When AgSe in R-3m is calculated with r2SCAN+rVV10, the E_form is 0.03 eV/atom. When strontium fluoroberyllate (SrBeF4) in P2_1/c is calculated with r²SCAN, the E_form is -3.92 eV/atom. When Co2AsTe2 in P6_3/mmc is calculated with r2SCAN+rVV10, the E_form is -0.17 eV/atom. When Ca3SbH(BH4)2 in P2_1 (no spin) is calculated with r²SCAN, the E_form is -0.55 eV/atom. We ran r2SCAN+U on AlUO3 in Pm-3m and found that its E_form is -3.37 eV/atom. We ran r²SCAN on Bi2HgSe2Cl4 in C2/m and found that its E_form is -0.77 eV/atom. When Sr3NbSb3O in Pnma is calculated with r2SCAN+rVV10, the E_form is -1.42 eV/atom. When RuCu2Ga3 in Cmmm is calculated with PBE, the E_form is -0.18 eV/atom. When ordered GeI0.5Cl1.5 in Pm is calculated with r2SCAN+rVV10, the E_form is -0.75 eV/atom. When Y3Cl7 in P3m1 is calculated with r2SCAN+D4, the E_form is -2.37 eV/atom. We ran r2SCAN+rVV10 on potassium tetrafluoroborate (KBF4) in Cmcm and found that its E_form is -3.25 eV/atom. In experiments on KBF4 (Pnma), the formation enthalpy is -1881.5 kJ/mol (298 K). We ran PBEsol on ScWC2 in P6_3/mmc and found that its E_form is -0.46 eV/atom. When Li2HgPb in P4/mmm is calculated with r2SCAN+rVV10, the E_form is -0.34 eV/atom. We ran r²SCAN on Sr2BiSbO6 in R-3 and found that its E_form is -2.22 eV/atom. When RaPb2Cl6 in P-3m1 is calculated with r2SCAN+rVV10, the E_form is -1.93 eV/atom. When BaAu5 in P6/mmm is calculated with r2SCAN+rVV10, the E_form is -0.46 eV/atom.